Calculated properties

Compound	Symmetry	Case	experiment	Method	Remark	Result
Li2CuO2 (lithium cuprate)	Immm, orthorhombic	(010) facet, thickness t = 5.5 Å	-	DFT (PBE)	-	D(E) averaged from about 0.2 eV below to about 0.2 eV above EF 0.688 states/eV per atom
titanium vanadium telluride (TiVTe4)	P2/m, monoclinic	two-dimensional (2D) nanosheet, 1-layer	-	DFT-LDA	-	E_vac − EF 4.87 eV
LiCaSn	P-6m2	-	-	r2SCAN meta-GGA	-	lattice parameter a 4.900 Å; lattice parameter c 10.84 Å
YP (yttrium phosphide)	Fm-3m, cubic	(001) facet, thickness t = 14.0 Å	-	PET-OMat-S (machine-learned potential)	-	surface formation energy 0.72 J/m^2
silver aluminum gallium oxide (Ag4AlGa3O8)	R-3m, rhombohedral	-	-	DFT (PBEsol)	-	mass per unit volume 7.066 g/cm^3; avg. NN distance rNN 1.985 Å; lattice parameter a 5.925 Å; lattice parameter c 18.45 Å; mean interatomic distance between gallium and its 6 nearest neighbouring atoms 1.994 Å; mean interatomic distance between aluminum and its 6 nearest neighbouring atoms 1.933 Å
Ni2AgSn intermetallic	Fm-3m, cubic	Li atom occupying a Ni lattice site, on 1 of 16 sublattice sites	-	DFT (PBE)	-	D(E) averaged from about 0.4 eV below to about 0.4 eV above EF 0.563 states/eV per atom
NbC (niobium carbide)	P6_3/mmc, hexagonal	-	NbC (Fm-3m): formation enthalpy -33.2 kcal/mol (298 K)	DFT (PBE)	doubtful: it includes the strain energy of another functional's geometry	E_form -0.51 eV/atom
Al2In3P3Sb2	Cm, monoclinic	-	-	r2SCAN meta-GGA	-	average electron effective mass 0.10 mₑ
tantalum niobium nitride (Ta2NbN3)	P-62c, hexagonal	(10-10) facet, thickness t = 13.6 Å	-	DFT-LDA	-	E_vac − EF 4.55 eV
Li2PbGeSe4	I-4, tetragonal	Sb atom occupying a Pb lattice site, on 1 of 4 sublattice sites	-	DFT (PBEsol)	-	lattice parameter a 5.964 Å; lattice parameter c 12.23 Å; mean distance between the dopant and its 4 nearest neighbours 2.782 Å; change in cell volume per atom -0.565 %
ruthenium nickel silicide (RuNi7Si4)	C2/m, monoclinic	-	-	PET-OMat-S (machine-learned potential)	without LO-TO splitting	highest Γ-point phonon frequency 418 cm-1
BaWO4	I41/amd	-	-	DFT (PBE)	-	mean atomic volume 19.8 Å³/atom
AlGaN2	Pca21	(100) surface, 11.0 Å film	-	HSE06@PBE	-	IP 6.52 eV
ruthenium nickel germanide (RuNiGe2)	P2_1, monoclinic	(001) facet, thickness t = 14.2 Å	-	DFT (PBEsol)	-	surface formation energy 2.19 J/m^2
ZrGeSi4N8	Pm, monoclinic	-	-	DFT (PBE)	doubtful: the cell and its end members may not have kept one structure	alloy formation enthalpy from the P21/m parent compounds GeSi2N4 and ZrSi2N4 35.28 meV per atom
Al2MnCu intermetallic	P4/mmm, tetragonal	(110) facet, thickness t = 5.9 Å	-	DFT (PBEsol)	-	avg. NN distance rNN 2.535 Å; extent of the slab's atomic coordinates along the surface normal 4.120 Å; smallest interatomic separation 2.529 Å
Al4GeO8	C2/m, monoclinic	neutral Al vacancy (4-fold site), 26-atom cell, chemical potentials of the pure elements	-	PET-OMat-S+D3(BJ) (machine-learned potential)	-	defect formation enthalpy ΔHf 12.13 eV
platinum palladium germanide (PtPdGe2)	Pmn2_1, orthorhombic	(100) facet, thickness t = 7.3 Å	-	r2SCAN meta-GGA	-	D(E) averaged from about 0.2 eV below to about 0.2 eV above EF 0.413 states/eV per atom
LiAlO2	P41212	neutral O vacancy, 32-atom cell, from the pure elements	-	r2SCAN meta-GGA	doubtful: it includes the strain energy of another functional's geometry	defect formation enthalpy ΔHf 6.86 eV
SnO2 (tin dioxide)	P3_221, trigonal	-	SnO2 (tetragonal): band gap 3.6 eV (bulk value)	r2SCAN+rVV10	-	calculated band-gap energy 2.27 eV
Ta	Im-3m	(001) surface, 11.5 Å film	-	DFT (PBEsol)	-	D(E) averaged from about 0.2 eV below to about 0.2 eV above EF 1.048 states/eV per atom
ScCd3 intermetallic	-	(0001)-oriented film, thickness ≈ 7 Å, Hg substituted for the outermost Cd	-	DFT (PBE)	-	avg. NN distance rNN 3.112 Å; thickness between the outermost atoms 5.091 Å; minimum distance d_min from a substitution site to any atom in the rest of the slab 3.144 Å
Ti (titanium)	Fm-3m, cubic	(111) facet, thickness t = 9.5 Å	Ti (phase not stated): mean surface energy 1.7 J/m² (high temperature, printed temperature unit doubtful)	MEAM (force field)	-	surface formation energy 2.05 J/m^2
MnNiP	Pnma	(010) surface, 3.4 Å film	-	DFT (PBE)	-	net magnetic moment μ 1.16 μ_B/atom
Cu2GeSe3 (copper germanium selenide)	Cc, monoclinic	-	-	DFT (PBEsol)	-	smallest interatomic separation 2.371 Å
Ir3Pd intermetallic	Pm-3m, cubic	-	-	MACE-MPA-0 (machine-learned potential)	-	mean atomic volume 14.5 Å³/atom
LaCuOTe (lanthanum copper oxytelluride)	P4/nmm, tetragonal	(100) facet, thickness t = 6.2 Å	-	DFT (PBEsol)	-	IP 3.08 eV
ordered In0.6Al0.4P(11-20) surface	R3m, rhombohedral	thickness t = 4.0 Å	-	DFT (PBEsol)	-	IP 5.64 eV
strontium aluminum nitride (Sr3AlN3)	P6_3/m, hexagonal	(0001) facet, thickness t = 10.7 Å	-	DFT (PBEsol)	-	IP 3.41 eV
rock salt hafnium nitride(001) surface	Fm-3m, cubic	thickness t = 11.2 Å	HfN (Fm-3m): work function 3.7 eV	PW91	-	E_vac − EF 2.27 eV
Sc4In2AlGa3N10	Cm	-	-	DFT (PBEsol)	-	mass per unit volume 6.129 g/cm^3; avg. NN distance rNN 2.169 Å; lattice parameter a 25.35 Å; b lattice parameter 3.119 Å; lattice parameter c 5.399 Å; angle β between the conventional lattice vectors a and c 94.09 degrees
Ti2PtNiSi2	Pmc21	(010) surface, 7.2 Å film	-	DFT (PBE)	-	avg. NN distance rNN 2.435 Å; extent of the slab's atomic coordinates along the surface normal 5.730 Å; smallest interatomic separation 2.300 Å